* Pb3La2Sn3S12 in Pmc21: r2SCAN+rVV10 E_form -1.1 eV/atom
* Ca2Zr3O8 in C2/m: r2SCAN0 ε∞ 3.38, lowest optical phonon frequency at Γ 115 cm-1, ω_max(Γ) with LO–TO splitting 713 cm-1